## PdCoTe4 [P2/m], neutral Pd on the Co site (Pd_Co), -1.6% biaxial strain in the (001) plane ({10-10} of the parent hexagonal lattice), 24-atom supercell
LDA results
mean radial displacement of the defect's first coordination shell (positive outward): 0.145 Å
maximum displacement of a host atom from its unrelaxed position: 0.160 Å

## GeSi2C3 [Cm], neutral Si vacancy (V_Si) (site 1 of 4), 36-atom host supercell
PBEsol results
mean radial displacement of the defect's first coordination shell (positive outward): 0.103 Å
maximum displacement of a host atom from its unrelaxed position: 0.205 Å